DFT results

Within r²SCAN, Ge solute atom at the Σ9 (114) symmetric tilt grain boundary about the [1-10] axis in body-centred cubic Mo (most compressed Mo substitutional site, solute coverage 1/0.84 nm⁻²) (remark: this method missed its lab check) is found to have an E_seg relative to a substitutional site in bulk Mo (negative if bound) of -1.18 eV.